{"compound": "Cs3GeCl7", "space_group": "P4/mbm", "method": "r2SCAN+SOC", "spin-splitting energy ΔE (VB) [meV]": 0.00, "linear spin-splitting coefficient for holes [eV Å]": 0.00, "spin-orbit-induced spin splitting in the conduction band [meV]": 0.00, "spin-splitting parameter α of the conduction band [eV Å]": 0.00}
{"compound": "C17H16F2O2", "space_group": "P-1", "method": "r2SCAN+SOC", "spin-splitting energy ΔE (VB) [meV]": 0.00, "linear spin-splitting coefficient for holes [eV Å]": 0.00, "spin-orbit-induced spin splitting in the conduction band [meV]": 0.00, "spin-splitting parameter α of the conduction band [eV Å]": 0.00}
{"compound": "BaGaSbS4", "space_group": "P21/m", "method": "r2SCAN+SOC", "spin-splitting energy ΔE (VB) [meV]": 0.00, "linear spin-splitting coefficient for holes [eV Å]": 0.00, "spin-orbit-induced spin splitting in the conduction band [meV]": 0.00, "spin-splitting parameter α of the conduction band [eV Å]": 0.00}
{"compound": "C26H20N6O12", "space_group": "P-1", "method": "r2SCAN+SOC", "spin-splitting energy ΔE (VB) [meV]": 0.00, "linear spin-splitting coefficient for holes [eV Å]": 0.00, "spin-orbit-induced spin splitting in the conduction band [meV]": 0.00, "spin-splitting parameter α of the conduction band [eV Å]": 0.00}